Computed values

compound  symmetry  functional  remark  result
Ba2Pt3Si5  Ibam, No. 72  r2SCAN meta-GGA  -  ΔHf -0.76 eV per atom
La2FeC  Immm, No. 71  HSE06 hybrid DFT  -  calculated band gap 0.00 eV
CsScTeSe  R3m, No. 160  r²SCAN+rVV10  -  splitting of the top two valence bands 0.00 eV
CdBr2·2H2O  C2/m  r²SCAN+rVV10  -  number of electrons in occupied 4p states per Br atom 5.6; occupied Br 4p band center relative to the valence band maximum -1.22 eV
CH3NH3AsO2·H2O  P2_1, No. 4  r²SCAN+rVV10  -  density-of-states mass of conduction electrons 3.6 m_e; Nc at 300 K 1.7e+20 cm^-3; energy offset of the second conduction band from the first 0.56 eV; hole eff. mass 2.0 m_e; effective hole mass for density of states calculations 3.0 m_e; valence band effective density of states Nv at 300 K 1.3e+20 cm^-3
C7H5MnNO5  P2_1/c, No. 14  r²SCAN+rVV10  -  mh* (∥ b) 7.9 m_e
Np(IO3)4  P4_2/n, No. 86  r²SCAN+rVV10  elastically unstable  C11 43.3 GPa; C12 28.7 GPa; C13 20.5 GPa; C33 132 GPa; C44 -1.4 GPa; C66 18.1 GPa
LaCu2Ga  R-3m, No. 166  r2SCAN meta-GGA  -  absorption cross section per unit volume of a small sphere in water from 400 to 700 nm 25 μm²/μm³; absorption cross section per unit volume of a small sphere in water from 700 to 1350 nm 5.2 μm²/μm³
Ti2CrIr  P4/mmm, No. 123  r2SCAN meta-GGA  -  minimum titanium–chromium bond distance d_min 2.66 Å; minimum titanium–iridium bond distance d_min 2.66 Å
ordered Au2In0.5Ga0.5Bi  P2/m, No. 10  r2SCAN meta-GGA  -  reflectance at a wavelength of 450 nm 73 %; reflectance at a wavelength of 550 nm 73 %; reflectance at a wavelength of 633 nm 80 %; reflectance at a wavelength of 650 nm 81 %
CaFeInO4  Cmcm, No. 63  r²SCAN+U  -  ΔHf -2.14 eV per atom
Mg5Zn24  I-43m, No. 217  r2SCAN meta-GGA  -  ε2^inter(3 eV) 10; ε2^inter(5 eV) 1.9
spinel CdFe2O4  Fd-3m  r²SCAN+U  -  number of electrons in occupied 4d states per Cd atom 9.9; occupied Cd 4d band center relative to the valence band maximum -6.70 eV; number of electrons in occupied 3d states per Fe atom 5.6; occupied Fe 3d band center relative to the valence band maximum -5.79 eV; number of electrons in occupied 2p states per O atom 5.2; occupied O 2p band center relative to the valence band maximum -2.76 eV
Li4Si2H  Cmmm, No. 65  r2SCAN meta-GGA  -  absorption cross section per unit volume of a small sphere in water from 400 to 700 nm 8.4 μm²/μm³; absorption cross section per unit volume of a small sphere in water from 700 to 1350 nm 13 μm²/μm³
pyroxene-type iron metagermanate  -  r²SCAN+U  -  C11 207 GPa; C12 92.4 GPa; C13 84.3 GPa; C22 176 GPa; C23 100 GPa; C33 239 GPa
SrLaCu2Si2  P-3m1, No. 164  r2SCAN meta-GGA  -  number of electrons in occupied 3p states per Si atom 3.6; silicon 3p band centre (filled states only, Fermi level at zero) -1.87 eV
Ti6Ge5  Ibam, No. 72  r2SCAN meta-GGA  -  titanium 3d density of states at the Fermi energy per eV per titanium atom 1.38; germanium 4s density of states at the Fermi energy per eV per germanium atom 0.012; germanium 4p density of states at the Fermi energy per eV per germanium atom 0.11
Zr5NbC6  C2/m, No. 12  r2SCAN meta-GGA  -  ε2^inter(0.5 eV) 9.2; ε2^inter(0.75 eV) 10; ε2^inter(1 eV) 8.3; ε2^inter(1.25 eV) 10; ε2^inter(1.5 eV) 13; ε2^inter(2 eV) 14
CaZr4Ru5  P4/mmm, No. 123  r2SCAN meta-GGA  -  reflectance at a wavelength of 450 nm 47 %; reflectance at a wavelength of 550 nm 43 %; reflectance at a wavelength of 633 nm 50 %; reflectance at a wavelength of 650 nm 52 %
MgZn2Sb2  P-3m1, No. 164  r2SCAN meta-GGA  -  bare plasma frequency ωpl 1.85 eV; Fermi velocity vF (rms) 5.23 ×10⁵ m/s; ρ0 × λ 82.1 ×10⁻¹⁶ Ω m²; smallest intraband plasma frequency 1.78 eV; maximum Drude plasma frequency 1.89 eV; product of resistivity and electron mean free path along the most favourable axis 78.5 ×10⁻¹⁶ Ω m²
Sc4Co3Cu  P4/mmm, No. 123  r2SCAN meta-GGA  -  C11 177 GPa; C12 53.2 GPa; C13 64.9 GPa; C33 167 GPa; C44 55.2 GPa; C66 56.6 GPa
Rb2Pb3O6  C2/m, No. 12  r2SCAN meta-GGA  -  number of electrons in occupied 4p states per Rb atom 6.0; occupied Rb 4p band center relative to the valence band maximum -10.57 eV; number of electrons in occupied 6s states per Pb atom 1.3; occupied Pb 6s band center relative to the valence band maximum -7.09 eV; number of electrons in occupied 6p states per Pb atom 0.9; occupied Pb 6p band center relative to the valence band maximum -3.60 eV
ordered Zr0.5Ti0.5CoSb  Pm, No. 6  r2SCAN meta-GGA  -  conduction-band effective mass along b 1.7 m_e; electron effective mass me* at 5° from a 1.7 m_e; conduction-band effective mass at 5° from the normal to the (001) plane 1.8 m_e
CsRbSe3  Cmc21  r²SCAN+rVV10  -  dE_g/dP 11.5 meV/GPa; calculated volume deformation potential of the band gap aV -0.19 eV; calculated direct band gap deformation potential ∂Eg,dir/∂ln V -0.51 eV; B 16.6 GPa